Calculated properties

With DFT-PBEsol, we obtain for structurally amorphous Ir60Ta15N25 (liquid-quenched) (remark: its elements have begun to separate, so it may depend on the cell's size; a learned potential made the glass) a mass per unit volume of 17.4 g/cm^3.

Calculations on CH3CH2I(a) → C2H5(a) + I(a) on the Ru(0001) surface with a preadsorbed fluorine density of 11.8 atoms/nm² (1.02 nm² surface supercell) with RPBE//rev-vdW-DF2 (remark: the barrier may be far too high, as the path may not begin at the reactant's lowest pose; only an estimate, as no saddle converged) yield an E_a from the adsorbed reactant of 2.64 eV, an energy of the activated complex relative to the reactant in the gas phase of 2.39 eV and a ΔE_TS relative to the clean surface (gas-phase reference for both) of 2.67 eV.

With CCSD(T)//ωB97X-D3(BJ), we obtain for the gas-phase reaction WOCl4 + HBr → WOBrCl3 + HCl (remark: the same calculation in ωB97M-V missed its lab check on transition metals' reaction enthalpies) a molar reaction enthalpy Δ_rH at T = 298 K of -2.5 kJ/mol.

With a mean-field microkinetic model on r2SCAN+rVV10//rev-vdW-DF2 (worse than guessing on published processes), we obtain for thermal ALD of nickel on Ni(111) from nickelocene, then H2O (doses: 10 Pa for 2 s then 100 Pa for 10 s, with 5 s purges) (remark: this model missed its lab check; the model has no sink for the precursor's carbon, so any that stays limits growth; self-limited growth) a net areal density of Ni atoms added per cycle at 400 °C of 1.9 atoms/nm².

With DFT-r2SCAN, we obtain for the Ni_Al substitutional defect at the coincidence interface between RhAl(110) and O-terminated SiO2(0001) (α-quartz) (1 solute per 1.25 nm², 10:6 surface unit cell match, twist angle 0°, SiO2 strain 0.9% and -1.1%) (remark: this method missed its lab check; an idealized interface, with no sites tried inside the SiO2; the partner has distorted; the conductor would break within itself first; the fracture surfaces are metastable; the bare oxygen-rich face may have a lower form) a solute-induced change in the work of separation per solute atom in the Rice-Wang model, solute on the RhAl side after fracture (negative = embrittling) of -1.16 eV and a change in ideal work of separation per unit area on solute segregation, solute remaining on the RhAl surface of -0.15 J/m2.

Calculations on the reaction O-AlEt2* + H2O2 → O-AlEt(OEt)* + H2O (oxidant's insertion; following O-H* + AlEt3 → O-AlEt2* + C2H6; the grafted Al is bonded to one O and one OH of the surface) on hydroxylated α-Al2O3(0001) surface (15.3 bridging OH nm⁻²) (surface cell area 1.37 nm²) with transition-state theory on ωB97M-V//r2SCAN+rVV10 (remark: not checked against measurements) yield a log10 of the gas-surface reaction rate in s⁻¹ per free site at a reactant gas pressure of 1 Torr and 100 °C of 0.9, a log10 of the gas-surface reaction rate in s⁻¹ per free site at a reactant gas pressure of 1 Torr and 200 °C of 0.9, a log10 of the gas-surface reaction rate in s⁻¹ per free site at a reactant gas pressure of 1 Torr and 300 °C of 1.0, a log10 of the gas-surface reaction rate in s⁻¹ per free site at a reactant gas pressure of 1 Torr and 400 °C of 1.0, a log10 of the rate coefficient in s⁻¹ for crossing the barrier out of the adsorbed state at 100 °C of 2.3 and a log10 of the rate coefficient in s⁻¹ for crossing the barrier out of the adsorbed state at 200 °C of 4.4.

With DFT-r2SCAN, we obtain for an added oxygen atom in amorphous W39Si23N38 (average over simulation cells, zero-point energy not included) (remark: not checked against measurements; a cell of the glass isn't fully settled; the settled glass's own saddles weren't calculated, which makes the barrier unsure; a lower path may have been missed; for H in metallic glasses such barriers are mostly above the measured ones; a learned potential made the glass) an E_a per atom for permeation from triplet O2(g) of -0.51 eV.

With r2SCAN+rVV10, we obtain for single Ca atom on Te-deficient freestanding monolayer 1H-MoTe2, one Te atom removed from the top surface (adsorption site on approach from below) (remark: this method missed its lab check) a height above the mid-plane of the sheet of -3.71 Å.

With detailed balance with unit sticking on optB88-vdW//rev-vdW-DF2, we obtain for MoO2Br2 adsorbed on Mo/Si-terminated tetragonal MoSi2(110) (remark: the same calculation in rev-vdW-DF2 missed its lab check on binding energies) a log10 of the rate constant for desorption in s⁻¹ at 200 °C of -23.0, a log10 of the rate constant for desorption in s⁻¹ at 300 °C of -15.8 and a log10 of the rate constant for desorption in s⁻¹ at 400 °C of -10.8.

Calculations on SiGe (space group F-43m) doped with 7.3×10²⁰ cm⁻³ Se occupying 3.12% of the Si sublattice (ordered alloy, neutral dopants in a periodic supercell, undoped r2SCAN lattice parameters, -43m site symmetry, without SOC) with HSE06 on r2SCAN geometries (remark: not checked against measurements; its carriers are neither clearly free nor bound) yield a calculated average in-gap impurity band energy relative to the VBM of 0.89 eV, a calculated E_min − E_VBM for the impurity band in the gap of 0.41 eV, a calculated in-gap impurity band maximum above the valence band edge of 0.97 eV, a degree of filling of the impurity band in the forbidden gap of 100 %, a Se-projected weight of the in-gap impurity band of 12 % and a projection of the in-gap impurity band onto the atoms adjacent to Se of 42 %.

Calculations on monoclinic Hf0.5Zr0.5O2, space group P21/c, with Al on 12.5% and Mo on 6.25% of cation sites (relaxed lattice parameters and positions (zero stress), one Hf13Zr13Al4Mo2O64 SQS, no configurational averaging) with HSE06 on r2SCAN+rVV10 geometries (remark: not checked against measurements) yield a calculated VBM–CBM gap (counting any defect levels) of 3.22 eV.

With CCSD(T)//ωB97X-D3(BJ), we obtain for the gas-phase dissociation CoCl2(NHMe2) → CoCl2 + HNMe2 (remark: not checked against measurements) a dissociation energy at 0 K of 1.46 eV.